Calculated properties

We ran revTPSS on a (110)-oriented surface of pyrite-type MgTe2 (12.4 Å film) and found that its electron affinity is 3.78 eV.
We ran mTASK on a (110)-oriented surface of orthorhombic In3As2Sb [Cmc21, no. 36] (13.0 Å film) and found that its electron affinity is 3.51 eV.